First-principles data

## amorphous Si0.5Ta0.5O1.93N0.21 on 4H-SiC
DFT-r2SCAN results
remark: a learned potential made the glass
dielectric film density: 4.77 g/cm³
electronic dielectric constant of the gate insulator: 3.14

## Pnnm OsSb2(010) with a Fd-3m MgAl2O4(111) overlayer
r2SCAN+rVV10 with HSE06 band edges results
valence band step from OsSb2 to MgAl2O4: -3.13 eV
conduction band step from OsSb2 to MgAl2O4: 3.25 eV